First-principles data

compound	symmetry	system	method	median free path ℓ of the phonons that carry heat [nm]	median heat-carrier speed [km/s]	median phonon lifetime (heat-carrying modes) [ps]
Cs4FeO3	P-1	at 300 K	r2SCAN+U+rVV10	8.4	1.3	5.6